Computed values

* CoSi2, (111) film, about 9 Å thick, with Ti for the outermost Si: PBEsol work function 2.88 eV
* ordered CsAg₂Cl₂I₀.₅Br₀.₅ (Pm): PBEsol bulk modulus 10 GPa
* Ge₂SnN₄ (P2₁/m): PET-MAD-S 1.6+D3(BJ) (machine-learned potential) formation energy -0.07 eV per atom
* Mg2SiGeO6 (Cm): MACE-MPA-0 (machine-learned potential) volume 10.9 Å³ per atom
* B20 RhGe (P213), (001) surface, 12.1 Å film: PBEsol density of states within about 0.2 eV of the Fermi level 0.504 states/eV per atom
* AgBaAs (P6₃/mmc), neutral Ag vacancy (V_Ag), 24-atom cell, from the pure elements: LAK (remark: doubtful: it includes the strain energy of another functional's geometry) formation energy 0.45 eV
* ordered Mg₀.₇₅Zn₀.₂₅S (P6̄m2): HSEsol calculated widest gap near the Fermi level 2.698 eV, calculated gap between filled and empty levels 2.698 eV
* Ti₄GaC₂Bi (P6̄m2), neutral Ga on the C site (Ga_C), 32-atom cell: PBE density of states within about 0.4 eV of the Fermi level 0.566 states/eV per atom